First-principles data

When a Mo atom occupying a Ge lattice site in clinoenstatite-type MgGeO3 (1/8 substitution) is calculated with DFT-HSE06 (remark: doubtful: two programs disagree under PBEsol), the largest local spin magnetic moment μ_spin is 1.038 μ_B.